DFT results

When an isolated slab with 6 metal-atom layers built from bulk ferroelectric Pca21 Hf0.5Zr0.5O2 in the (001) orientation (polar axis c, Hf and Zr in alternate planes, at -3% biaxial strain, with 1 × (OH⁻ added on the positive face and H⁺ added on the negative face) per 25 Å² cell) is calculated with r²SCAN+rVV10 (remark: not checked against measurements), the ⟨d_M–O⟩ for μ_2-O at the negative polar surface is 1.99 Å, the ⟨q_Bader⟩ of O bound to 2 cations at the P− face is -1.24 e, the ⟨d_M–O⟩ for μ_3-O at the negative polar surface is 2.15 Å, the ⟨q_Bader⟩ of O bound to 3 cations at the P− face is -1.35 e, the mean bond distance to the cations for 2-coordinate OH on the negatively polarised face is 2.16 Å and the average net Bader charge of 2-fold cation-coordinated OH at the negative polar surface is -0.68 e.
We ran r²SCAN+rVV10 on a vacuum-separated ZrO2 (001) slab containing 6 cation layers and constructed from the monoclinic structure (space group P21/c) (each surface carrying 4 added H2O per 27 Å²) (remark: not checked against measurements) and found that its mean cation–O bond length for 2-coordinate O at the surface is 2.04 Å, its Bader partial charge averaged over surface oxygen atoms bridging 2 cations is -1.28 e, its mean cation–O bond length for 3-coordinate O at the surface is 2.11 Å, its Bader partial charge averaged over surface oxygen atoms bridging 3 cations is -1.31 e, its mean surface M–(μ_2-OH) distance is 2.19 Å and its average Bader charge on surface OH groups coordinated to 2 metal atoms is -0.70 e.
When an unsupported (100) thin film of polar orthorhombic HfO2 (space group Pmn21) with a thickness of 5 metal-atom layers (indices in the a, b, c = 3.4, 5.1, 3.8 Å setting, adsorbate-free) is calculated with r²SCAN+rVV10 (remark: not checked against measurements), the mean cation–O bond length for 2-coordinate O at the surface is 2.01 Å, the Bader partial charge averaged over surface oxygen atoms bridging 2 cations is -1.28 e, the mean cation–O bond length for 3-coordinate O at the surface is 2.15 Å and the Bader partial charge averaged over surface oxygen atoms bridging 3 cations is -1.33 e.